ωB97M-V/SMD//B3LYP-D4 predicts that the intermediate in the aqueous oxidation of the Si-C bond of Si(OH)F2-CH3 (a cluster model of a low-k organosilicate) by HO2⁻ (3 further explicit waters, etchant at 1 mol/L, multistep oxidation; at this point: adduct) has a Wiberg bond index of the Si–C bond to the leaving group of 0.75, a central Si atomic charge (IAO) of 1.86 e and an IAO atomic charge on the departing C atom of -0.93 e.
ωB97M-V/SMD//B3LYP-D4 gives the aqueous-phase TS2 for Si-C bond dissociation of the organosilicate low-k dielectric cluster Si(CH3)(OH)2-CH3 by OH⁻ (3 further explicit waters, etchant at 1 mol/L, associative path; at this point: Si-C breaks and H transfer) a Wiberg bond index of the Si–C bond to the leaving group of 0.21, a central Si atomic charge (IAO) of 1.77 e and an IAO atomic charge on the departing C atom of -1.07 e.
ωB97M-V/SMD//B3LYP-D4 predicts that the second transition state in the aqueous cleavage of the Si-C bond of SiF3-CH2OH (a cluster model of a low-k film, as made or after a plasma) by acid hydrolysis with H3O⁺ (3 further explicit waters, etchant at 1 mol/L, associative path; at this point: Si-O forms, Si-C breaks and H transfer) has a Wiberg bond index of the Si–C bond to the leaving group of 0.43, a central Si atomic charge (IAO) of 1.98 e and an IAO atomic charge on the departing C atom of -0.42 e.
ωB97M-V/SMD//B3LYP-D4 predicts that the intermediate in the aqueous cleavage of the Si-C bond of Si(OH)3-CH3 (a cluster model of a low-k organosilicate) by HF (1 further explicit water, etchant at 1 mol/L, associative path; at this point: adduct) has a Wiberg bond index of the Si–C bond to the leaving group of 0.69, a central Si atomic charge (IAO) of 1.84 e, an IAO atomic charge on the departing C atom of -0.97 e and a WBI(Si–F, new bond) of 0.43.